{"compound": "cubic CoAl2", "space_group": "Fm-3m", "method": "DFT-HSE06", "density of states within about 0.2 eV of the Fermi level [states/eV per atom]": 0.493, "mean Fermi velocity [10⁵ m/s]": 7.417, "shear modulus (Hill average) [GPa]": 51.57, "Young's modulus (Hill average) [GPa]": 136.4, "elastic constant C11 [GPa]": 207.6, "elastic constant C12 [GPa]": 88.72}
{"compound": "CoPt3Al4", "space_group": "R3", "system": "at 4.5 GPa", "method": "DFT (LDA)", "density of states within about 0.2 eV of the Fermi level [states/eV per atom]": 0.593}